Simulation summary

the gas-phase reaction HfI4 + SiH3OSiOSiH3 → Hf(SiI(OSiH3)2)I3 (second reactant: a molecular model of a twofold Si, which is a silylene; surface modeled: silica) was studied in ωB97M-V//ωB97X-D3(BJ) (remark: not checked against measurements; the new group bends back onto the metal, which a surface may not allow; the bond is only partly broken in the product), where its ΔG of reaction at 100 °C and 1 bar equals 9.1 kJ mol⁻¹.